First-principles data

r2SCAN gives Ru (hcp) sigma-7 (21$\bar{3}$0)[0001] symmetric tilt boundary containing Ag (replacing Ru at the most compressed boundary site, coverage of one solute atom per 0.61 nm²) (remark: this method missed its lab check) an energy change on moving the solute from a substitutional site in bulk Ru to the segregation site of -0.24 eV.